Calculated properties

At the HSE level, SrMn2O4 (space group Pmmn) shows a computed electronic band gap of 3.57 eV.

At the HSE level, PdPt5 (space group Cmmm) shows a computed electronic band gap of 0.00 eV.